First-principles data

DFT (r2SCAN) gives trigonal CdBa₂S₃ (P-3m1, #164) a calculated smallest direct gap of 2.491 eV.